Calculated properties

the intermediate in the aqueous cleavage of the Si-O bond of Si(OSiH3)(CH3)2-OSiH3 (a cluster model of a low-k organosilicate) by H2F3⁻, 3 further explicit waters, etchant at 1 mol/L, associative path; at this point: adduct
functional: B3LYP-D4/C-PCM
interatomic distance r(Si-O) for the bond to the departing group: 1.993 Å
new Si–F bond length: 1.775 Å
entering group–reaction centre–leaving group bond angle: 174 degrees

[Ag(NO₃)₂(H₂O)₂]- (solvent: water), roughly seesaw, singlet, ligand bound by 2 O; ligand, in any protonation state: nitrate
functional: ωB97M-V/SMD//B3LYP-D4 with no outer waters
highest occupied orbital eigenvalue ε_H: -9.752 eV
energy of the lowest unoccupied molecular orbital (which may be diffuse): 0.489 eV
continuum solvation energy: -245.1 kJ mol⁻¹
dipole moment μ about the centre of mass: 14.65 D

a single Ti adatom on Cu(100) under 3% of biaxial compression
functional: transition-state theory on r2SCAN+rVV10
remark: not checked against measurements
hopping rate per path in the easiest direction at 25 °C: 5.3e+06 s⁻¹
hopping rate per path in the easiest direction at 100 °C: 7.7e+07 s⁻¹
hopping rate per path in the easiest direction at 250 °C: 1.6e+09 s⁻¹
hopping rate per path in the easiest direction at 400 °C: 9e+09 s⁻¹

Cr at the Σ19 (116)[1-10] symmetric tilt grain boundary in bcc Mo, substituting for Mo 1.9 Å from the boundary plane, one solute atom per 0.61 nm²
functional: r²SCAN
remark: this method missed its lab check
E_seg vs. substitutional solute in bulk Mo (E_seg < 0: segregation favored): -0.31 eV

4H-SiC [P6₃mc], Oᵢ-Mg_Si, 4H polytype, charge +1, spin 1/2, on the quasi-cubic site of Si, about C1 symmetry, nucleus: C with 3 Si at 1.86 to 1.87 Å and 1 Mg at 2.10 Å, with the most spin
functional: HSE
isotropic ¹³C hyperfine coupling constant: 49.3 MHz
¹³C anisotropic hyperfine parameter b (A∥ = a + 2b): 51.6 MHz
local spin population from Voronoi analysis: 0.542 electrons
PAW-sphere s spin population of the atom: 0.017 electrons
local p-channel spin population (PAW-sphere projection): 0.291 electrons

amorphous HfO₂ capacitor with Ti₃AlC(001) electrodes, O atom (bonded to 1 Ti at 2.04 Å, 2 Hf at 2.12 to 2.20 Å and 1 La at 2.51 Å; bonded to the added La; 2.1 Å into the amorphous HfO2 from the electrode's outer plane) at La on Hf's site (2.7 Å into the amorphous HfO2 from the electrode's outer plane) in a stack
functional: r2SCAN ΔSCF
remark: atoms' shifts narrowly missed their lab check; one small model of the interface; the stack's own moments are left out; the shift's zero is unsure by a few tenths of an eV
O 1s core-level shift relative to the mean binding energy 3 to 5.5 Å from the metal in defect-free amorphous HfO₂: -0.13 eV

BN [F4̄3m], V_B-Si_B, charge +1, spin 3/2, about Cs symmetry, nucleus: Si with 4 N at 1.65 to 1.71 Å, part of the defect, 4.03 Å from the atom with the most spin
functional: PBEsol on HSE06 geometries
remark: the isotropic part lacks core polarization
A_iso(²⁹Si): 2.88 MHz
silicon-29 dipolar hyperfine coupling constant (A∥ − A_iso)/2: -0.41 MHz

gaseous Mn(C9H9S)(CO)3, from the crystal with space group P21/m, 2 formula units per primitive cell
functional: rev-vdW-DF2
electric dipole moment: 4.79 D
lowest harmonic vibrational frequency: 28 cm⁻¹
average Mn-C bond distance: 2.030 Å